DFT results

transition-state theory on optB88-vdW//r2SCAN+rVV10 (no better than guessing on published processes) run on bare Ru(0001) versus methylated amorphous SiO2 (a model of SiOCH), with 2.8 Si-CH3 and 1.4 OH per nm², initial uptake of bis(ethylcyclopentadienyl)ruthenium after the inhibitor hexamethyldisilazane (100 Pa; a full layer wherever it stays), precursor at 10 Pa (remark: r2SCAN+rVV10 missed its lab check on sticking probabilities; first steps on ideal surfaces, not a film's selectivity; one patch of a glass that a learned potential made; the slab may have a lower form; this approach missed its lab check on selectivity; uptake on Ru(0001) is rough) finished: log10 of the uptake selectivity for Ru(0001) over SiOCH (ratio of rates) at 150 °C = 17.8, log10 of the uptake selectivity for Ru(0001) over SiOCH (ratio of rates) at 250 °C = 13.4, log10 of the uptake selectivity for Ru(0001) over SiOCH (ratio of rates) at 350 °C = 10.4